* intermetallic TiNb$_2$Ru$_5$Al$_2$ in P4/mmm, No. 123: MACE-MPA-0 (machine-learned potential) bulk modulus 216 GPa
* copper gold iodide CuAu$_3$I$_4$ in P$\bar{4}$3m, No. 215: DFT (PBEsol) bulk modulus 47 GPa
* zirconium tantalum niobium germanide Zr$_2$TaNbGe$_2$ in Immm, No. 71: HISS bulk modulus 168 GPa
* titanium zinc arsenide Ti$_6$Zn$_2$As in P$\bar{6}$2m, No. 189: PET-OMAD-S (machine-learned potential) bulk modulus 119 GPa
* titanium nickel phosphide TiNi$_6$P$_4$ in P$\bar{6}$m2, No. 187: DFT (PBEsol) bulk modulus 210 GPa
* Ba3SrAu2O4Br2 in Cm: SevenNet-l3i5 (machine-learned potential) bulk modulus 40 GPa
* cesium scandium cadmium iodide CsScCdI$_6$ in P312, No. 149: DFT (PBEsol) bulk modulus 11 GPa
* intermetallic TaRh$_2$Ga in I4/mmm, No. 139: HSE06 hybrid DFT bulk modulus 249 GPa